PET-OMat-S (machine-learned potential) gives Fe2Co2Pd3 (I4mm) a B_0 of 160 GPa.
PET-OMat-S (machine-learned potential) predicts that MnFe2Ni9 (Cmmm) has a B_0 of 173 GPa.
PET-OMAD-S+D3(BJ) (machine-learned potential) gives InPS4 (I-4) a B_0 of 32 GPa.
PET-OMat-S (machine-learned potential) gives In2ScAlN4 (Pm) a B_0 of 136 GPa.
PBE+rVV10L predicts that Sc3GaSi (Pm-3m) has a B_0 of 61 GPa.
DFT-PBEsol gives rock-salt InP (Fm-3m) a B_0 of 85 GPa. As measured, it has a bulk modulus of 130 GPa (NaCl, high-pressure phase, extrapolated to zero pressure, ADXD).
DFT (r2SCAN) gives cubic PbZrO3 (Pm-3m) a B_0 of 172 GPa. In experiments on PbZrO3 (orthorhombic (I), Pbam), the bulk modulus is 154 GPa (K0' fixed at 4, Birch-Murnaghan fit, X-ray diffraction).
Stillinger-Weber (force field) gives Hg3ZnS2Se2 (Cm) a B_0 of 64 GPa.
PET-OMAD-S (machine-learned potential) gives Hf2TiC3 (Immm) a B_0 of 230 GPa.
DFT-PBE gives face-centered cubic Au a B_0 of 138 GPa. Experiment gives it a bulk modulus of 180 GPa (fcc).
DFT (r2SCAN) gives Ag (Fm-3m) a B_0 of 105 GPa. As measured, it has a bulk modulus of 101 GPa (fcc, 298 K).
DFT-PBEsol gives Sr3Al3Si2TaO14 (P321) a B_0 of 103 GPa.
PBE+D3(BJ) predicts that rock-salt LiBr (Fm-3m) has a B_0 of 32 GPa. Experimentally, it has a bulk modulus of 24.3 GPa (piston volume).
PET-OMat-S (machine-learned potential) predicts that CoCu7In4 (P-3m1) has a B_0 of 106 GPa.
DFT-PBEsol gives In4As3Sb (Pmm2) a B_0 of 52 GPa.
Stillinger-Weber (force field) predicts that Zn4S2SeTe (P3m1) has a B_0 of 95 GPa.